Compound & Space group & System & Method & Shear modulus [GPa] & Young's modulus [GPa] & measured \\
\hline
Ca1 Si1 Zn1 & P6$_{3}$/mmc, no. 194 & non-spin-polarized & r2SCAN meta-GGA & 50 & 117 & - \\
B4 Ta2 Ti1 & Immm, no. 71 & - & r2SCAN meta-GGA & 238 & 560 & - \\
Al1 Ge1 Re1 & I4mm, no. 107 & - & r2SCAN meta-GGA & 164 & 390 & - \\
sodium aurate & C2/m, no. 12 & - & r2SCAN+rVV10 & 34 & 88 & - \\
V2O5 & P21/m & - & r2SCAN+rVV10 & 24 & 60 & - \\
CsBe2(BO3)F2 & R32 & - & r2SCAN+rVV10 & 38 & 94 & - \\
zinc-blende ZnSe & - & - & r2SCAN meta-GGA & 30 & 78 & shear modulus 29 GPa (polycrystal, 298 K), Young's modulus 70 GPa (polycrystal, CVD) \\
La2MgHfO6 & P21/c & - & r2SCAN meta-GGA & 80 & 205 & - \\
Ni9 Ta2 Zr1 & I4/mmm, no. 139 & - & r2SCAN meta-GGA & 93 & 245 & - \\
B1 C1 Gd1 Ni1 & P4/nmm, no. 129 & - & r2SCAN meta-GGA & 88 & 225 & - \\
ThCr2Si2-type LuIr$_{2}$Si$_{2}$ & - & - & r2SCAN meta-GGA & 111 & 281 & - \\
C2 Gd1 Re1 & P6$_{3}$/mmc, no. 194 & - & r2SCAN meta-GGA & 146 & 366 & - \\
ZrCuSiAs-type LaZnAsO & - & - & r2SCAN meta-GGA & 42 & 106 & - \\
Ge1 O6 Te1 Zn1 & P4$_{2}$nm, no. 102 & - & r2SCAN meta-GGA & 105 & 269 & - \\
calcite-type AlBO3 & R-3c & - & DFT (PBE) & 134 & 330 & - \\
Ag3 Rb1 Te2 & P$\bar{1}$, no. 2 & - & r2SCAN+rVV10 & 11.9 & 31.5 & - \\
C2 Cs1 O6 Sc1 & R$\bar{3}$m, no. 166 & - & r2SCAN meta-GGA & 28 & 70 & - \\
Bi2 In1 K2 Na1 & Pmc2$_{1}$, no. 26 & - & r2SCAN+rVV10 & 15 & 36 & - \\
Be2 Ni2 Ta1 Zr1 & P$\bar{6}$2m, no. 189 & - & r2SCAN meta-GGA & 55 & 148 & - \\
Br6 Cd2 Cs1 Tl1 & P1, no. 1 & non-spin-polarized & r2SCAN meta-GGA & 5 & 14 & - \\
B2 Co2 Ni1 Zr1 & Cmmm, no. 65 & - & r2SCAN meta-GGA & 144 & 363 & - \\
sodium orthothioborate & R$\bar{3}$c, no. 167 & - & DFT (PBE) & 6.2 & 17 & - \\
Co2 Gd1 Ni4 Si4 & C2/m, no. 12 & - & r2SCAN meta-GGA & 76 & 198 & - \\
Ca1 O7 Rb2 Ta2 & I4/mmm, no. 139 & - & r2SCAN+rVV10 & 54 & 139 & - \\